Simulation summary

Task: estimate the transition-state theory on ωB97M-V//r2SCAN+rVV10 result for the reaction O-H* + Ni(dmap)2 → O-Ni(dmap)* + Hdmap (Ni(dmap)2 = bis(1-dimethylamino-2-propoxo)nickel) at a full inhibitor layer of (dimethylamino)trimethylsilane (bound by SiMe3(NMe2) + H* → SiC3H9* + C2H7N; 2.8 per nm²), less one molecule per cell, on amorphous SiO$_{2}$ with 4.1 OH per 100 Å² of surface (1.45 nm² cell, gas at 10 Pa) (remark: not checked against measurements; no saddle was found; one patch of a glass that a learned potential made; the products lie above the transition state; the slab has a lower form; with estimated vibrations).
Answer: log10 of the net rate per site in s⁻¹, ignoring competing reactions (150 °C) -1.4, log10 of the net rate per site in s⁻¹, ignoring competing reactions (250 °C) -0.1 and log10 of the net rate per site in s⁻¹, ignoring competing reactions (350 °C) 0.7

Task: estimate the transition-state theory on optB88-vdW//r2SCAN+rVV10 result for the reaction Si3H8 → SiH(SiH3)2* + H* (opening one of the surface's Si-Ge bonds) on hydrogen-passivated Si$_{0.5}$Ge$_{0.5}$(100)-(2×1) surface with a single H on every dimer atom (1.22 nm² cell, gas at 10 Pa) (remark: r2SCAN+rVV10 missed its lab check on sticking probabilities; one random arrangement of the alloy; with estimated vibrations).
Answer: log10 of the net rate per site in s⁻¹, ignoring competing reactions (150 °C) -15.7, log10 of the net rate per site in s⁻¹, ignoring competing reactions (250 °C) -12.6, log10 of the net rate per site in s⁻¹, ignoring competing reactions (350 °C) -10.5 and log10 of the net rate per site in s⁻¹, ignoring competing reactions (450 °C) -9.2

Task: estimate the HSE06-D3(BJ)//r2SCAN+rVV10 result for MoCl5 adsorbed on a full inhibitor layer of (dimethylamino)trimethylsilane (bound by SiMe3(NMe2) + H* → SiC3H9* + C2H7N; 2.3 per nm²) on hydroxylated rutile SnO2(110), with 4.7 terminal OH and 4.7 bridging OH per nm² (1.29 nm² cell) (remark: not checked against measurements; sensitive to the slab's thickness).
Answer: molecular adsorption energy (negative if bound) -0.52 eV

Task: estimate the transition-state theory on optB88-vdW//r2SCAN+rVV10 result for the reaction [C4H9O3Si]H* + RuO4 → [C4H9O3Si]RuO3(OH)* at a full inhibitor layer of butyltrihydroxysilane (bound by Si(nBu)(OH)3 → SiC4H11O3* + ½ H2; 5.1 per nm²), less one molecule per cell, on clean Ru(0001) surface (1.57 nm² cell, gas at 10 Pa) (remark: not checked against measurements; from a constrained structure, not a true saddle; the reference layer relaxed to a lower form; the top may be a constrained point on the way into the layer; with estimated vibrations).
Answer: log10 of the reaction probability per collision (250 °C) 0.0

Task: estimate the optB88-vdW//r2SCAN+rVV10 result for H2O adsorbed on a full inhibitor layer of trimethoxy(phenyl)silane (bound by SiPh(OMe)3 → SiC9H13O3* + ½ H2; 1.3 per nm²) on bare W(110) (1.48 nm² cell) (remark: r2SCAN+rVV10 missed its lab check on layers' densities and losses; includes a rearrangement of the surface; some of the layer's molecules broke further as it was packed).
Answer: molecular adsorption energy (negative if bound) -0.84 eV

Q: What does r2SCAN+rVV10 give for the reaction O-H* + MoF6 → O-MoF5* + HF on aminated m-HfO$_{2}$(001) with 3.8 bridging NH$_{2}$/nm² and 3.8 bridging OH/nm² (1.06 nm² cell) (remark: this method missed its lab check on barriers; a lower path may exist; the slab has a lower form)?
A: The transition-state energy (relative to the separated reactants) is -0.65 eV and the largest barrier from a minimum on the path itself is 0.96 eV.

Task: estimate the transition-state theory on rev-vdW-DF2//r2SCAN+rVV10 result for MoCl5 adsorbed on a full inhibitor layer of benzaldehyde (bound by benzaldehyde → benzaldehyde*; 2.2 per nm²) on bare TiN(100) (1.78 nm² cell) (remark: not checked against measurements; with estimated vibrations).
Answer: Arrhenius activation energy of molecular desorption (400 °C) 3.47 eV, log10 of the rate constant of molecular desorption in s⁻¹ (250 °C) -14.2, log10 of the rate constant of molecular desorption in s⁻¹ (400 °C) -6.7 and log10 of the rate constant of molecular desorption in s⁻¹ (550 °C) -2.0

Q: What does transition-state theory on rev-vdW-DF2//r2SCAN+rVV10 give for the reaction C8H18O3P* + H2O → OctPO3H2 + OH* at a full inhibitor layer of octylphosphonic acid (bound by OctPO3H2 + NH2* → PC8H18O3* + NH3; 4.3 per nm²) on a-Si$_{3}$N$_{4}$ surface bearing 4.3 NH$_{2}$ groups and 4.3 NH groups per nm² (1.16 nm² cell, gas at 10 Pa) (remark: r2SCAN+rVV10 missed its lab check on layers' densities and losses; its edge-sharing tetrahedra may be unusually reactive; one patch of a glass that a learned potential made; the slab has a lower form)?
A: The log10 of the net rate per site in s⁻¹, ignoring competing reactions (150 °C) is -11.7, the log10 of the net rate per site in s⁻¹, ignoring competing reactions (250 °C) is -8.2, the log10 of the net rate per site in s⁻¹, ignoring competing reactions (350 °C) is -6.6 and the log10 of the net rate per site in s⁻¹, ignoring competing reactions (450 °C) is -5.5.

Task: estimate the transition-state theory on optB88-vdW//r2SCAN+rVV10 result for the reaction MoO2Cl2 → MoO2Cl* + Cl* at a full inhibitor layer of (dimethylamino)trimethylsilane (bound by SiMe3(NMe2) + H* → SiC3H9* + C2H7N; 2.8 per nm²), less one molecule per cell, on hydroxylated wurtzite ZnO(0001), with 5.6 bridging OH per nm² (1.44 nm² cell, gas at 10 Pa) (remark: not checked against measurements; the polar slab has an unscreened field; the product can fall back, so it assumes a further step that takes 1 s; with estimated vibrations).
Answer: log10 of the net rate per site in s⁻¹, ignoring competing reactions (250 °C) 3.0, log10 of the net rate per site in s⁻¹, ignoring competing reactions (400 °C) 2.6 and log10 of the net rate per site in s⁻¹, ignoring competing reactions (550 °C) 1.0

Task: estimate the transition-state theory on r2SCAN+rVV10 result for (1,3-cyclohexadiene)(methylcyclopentadienyl)iridium adsorbed on a full inhibitor layer of aniline (bound by aniline → C6H6N* + ½ H2; 5.4 per nm²), less one molecule per cell, on bare Cu(111) (1.48 nm² cell) (remark: not checked against measurements; with estimated vibrations).
Answer: log10 of the rate constant of molecular desorption in s⁻¹ (150 °C) 12.1

Task: estimate the transition-state theory on rev-vdW-DF2//r2SCAN+rVV10 result for the reaction [C6H13S]* + MoO2Cl2 → Cl* + [C6H13S]MoO2Cl* at a full inhibitor layer of hexanethiol (bound by HexSH → C6H13S* + ½ H2; 5.9 per nm²), less one molecule per cell, on clean Mo(110) surface (1.54 nm² cell, gas at 10 Pa) (remark: not checked against measurements; from a constrained structure, not a true saddle; the adsorbed precursor is ionized, so this holds only at about one per cell; the reference layer relaxed to a lower form; the top may be a constrained point on the way into the layer; with estimated vibrations).
Answer: log10 of the rate constant of the reaction from the adsorbed state in s⁻¹ (400 °C) 3.2

Q: What does r2SCAN+rVV10 give for the reaction HfCl4 → HfCl3* + Cl* at a full inhibitor layer of butanethiol (bound by BuSH + OH* → C4H9S* + H2O; 5.8 per nm²), less one molecule per cell, on (0001) facet of hexagonal La$_{2}$O$_{3}$ bearing 10.0 hydroxyl (OH) groups per square nanometer (1.20 nm² cell) (remark: other bonds change too; the inhibitors move aside, over an unknown barrier; the slab has a lower form; the surface has many forms, and lower ones may exist)?
A: The Bader charge of the reacting La atom at the transition state is 2.10 e, the Bader charge of the reacting O atom at the transition state is -1.31 e, the Bader charge of the reacting Hf atom at the transition state is 2.45 e and the Bader charge of the reacting Cl atom at the transition state is -0.74 e.

Q: What does rev-vdW-DF2//r2SCAN+rVV10 give for the reaction Ru(tmm)(CO)3 → Ru(tmm)(CO)2* + CO (Ru(tmm)(CO)3 = tricarbonyl(trimethylenemethane)ruthenium) on Al$_{2}$O$_{3}$ (amorphous, bare surface) (1.11 nm² cell) (remark: this method missed its lab check on desorption; one patch of a glass that a learned potential made)?
A: The desorption energy of the gaseous product is 0.18 eV.

Task: estimate the r2SCAN+rVV10 result for the reaction [C2H5O]* + MoCl5 → Cl* + [C2H5O]MoCl4 at a full inhibitor layer of ethanol (bound by EtOH → C2H5O* + H*; 5.1 per nm²) on clean C54-TiSi$_{2}$(001) (1.57 nm² cell) (remark: an unconfirmed saddle; the slab has a lower form).
Answer: Bader charge of the reacting Ti atom at the transition state 1.43 e, Bader charge of the reacting O atom at the transition state -1.08 e, Bader charge of the reacting Mo atom at the transition state 2.04 e and Bader charge of the reacting Cl atom at the transition state -0.60 e

Task: estimate the rev-vdW-DF2//r2SCAN+rVV10 result for H2O adsorbed on a full inhibitor layer of ethanol (bound by EtOH → C2H5O* + ½ H2; 5.4 per nm²) on clean Co(0001) surface (1.47 nm² cell) (remark: r2SCAN+rVV10 missed its lab check on layers' densities and losses; includes a rearrangement of the surface).
Answer: molecular adsorption energy (negative if bound) 0.08 eV

Task: estimate the transition-state theory on optB88-vdW//r2SCAN+rVV10 result for the reaction Ru(PhEt)(Et-chd) → Ru(PhEt)* + Et-chd (Ru(PhEt)(Et-chd) = (1-ethyl-1,4-cyclohexadiene)(ethylbenzene)ruthenium) on a-MoO$_{3}$ with 4.1 OH/nm² (Mo native oxide model) (1.46 nm² cell, gas at 10 Pa) (remark: r2SCAN+rVV10 missed its lab check on sticking probabilities; a lower path may exist; an upper limit; from a constrained structure, not a true saddle; its electronic state is in doubt; one patch of a glass that a learned potential made; with estimated vibrations).
Answer: log10 of the net rate per site in s⁻¹, ignoring competing reactions (150 °C) 0.8, log10 of the net rate per site in s⁻¹, ignoring competing reactions (250 °C) 3.1, log10 of the net rate per site in s⁻¹, ignoring competing reactions (350 °C) 4.0 and log10 of the net rate per site in s⁻¹, ignoring competing reactions (450 °C) 4.0

Q: What does transition-state theory on r2SCAN+rVV10 give for H2 adsorbed on wurtzite CoO(0001) with 5.7 bridging OH per nm² (a model of cobalt's native oxide), carrying the product of RuCp2 → C10H9Ru* + H* (by C-H scission, and then H2O leaves to the gas, taking the surface's OH with it) (1.40 nm² cell) (remark: not checked against measurements; the precursor's own reaction is doubtful)?
A: The Arrhenius activation energy of molecular desorption (250 °C) is 0.03 eV, the log10 of the prefactor of molecular desorption in s⁻¹ (250 °C) is 13.1, the log10 of the rate constant of molecular desorption in s⁻¹ (150 °C) is 12.8, the log10 of the rate constant of molecular desorption in s⁻¹ (250 °C) is 12.8, the log10 of the rate constant of molecular desorption in s⁻¹ (350 °C) is 12.9 and the log10 of the rate constant of molecular desorption in s⁻¹ (450 °C) is 12.9.

Task: estimate the r2SCAN+rVV10 result for the reaction [C4H9S]* + MoCl5 → Cl* + [C4H9S]MoCl4 at a full inhibitor layer of butanethiol (bound by BuSH + OH* → C4H9S* + H2O; 3.8 per nm²) on OH-terminated disordered RuO$_{2}$ layer on Ru(0001) at 3.8 OH/nm², modelling native ruthenium oxide (1.57 nm² cell) (remark: not checked against measurements; an unconfirmed saddle; one patch of a glass that a learned potential made; the adsorbed precursor is ionized, so this holds only at about one per cell).
Answer: activation barrier (from the adsorbed state) 0.41 eV